[HSE06] hexagonal K₃LuO₆ (P6̄2m): E_form = -1.38 eV per atom
[HSE06] MgZnS2 (P63mc): computed E_gap = 3.30 eV